| formula | space group | case | method | remark | top zone-centre optical mode [cm⁻¹] |
|---|---|---|---|---|---|
| Ge8 Pb1 Si3 | P3m1 | P = 4 GPa | LDA | without LO-TO splitting | 410 |
| zirconium molybdenum selenide (ZrMoSe4) | P-6m2 | lattice fixed to that of TiMoSe4 | rVV10 | without LO-TO splitting | 314 |
| MnAlTe | F-43m | - | HSE06 | not the ground state; without LO-TO splitting | 77 |
| Al3 In1 P1 Sb3 | R3m | uniaxial [11-20] strain of -3%, laterally clamped | PBEsol | without LO-TO splitting | 427 |